First-principles data

According to DFT-r2SCAN, Na2Ca2Bi3 in I213 has a redness a* less yellowness b* of 28.

According to r2SCAN+rVV10, Th₄GeTeSe₂ in P4/mmm has a redness a* less yellowness b* of 10.

At the DFT-r2SCAN level, SrCo₁₂B₆ in R3̄m shows a redness a* less yellowness b* of -3.0.

At the DFT-PBEsol level, MgAlTi₆N₈ in Fm3̄m (wavelength: 633, thickness: 10) shows a redness a* less yellowness b* of 26.

According to DFT-r2SCAN, CoCu₇Ga₈Al₈ in F4̄3m has a redness a* less yellowness b* of 13.

At the DFT-r2SCAN level, Sc3Ti4N7 in R3 shows a redness a* less yellowness b* of 25.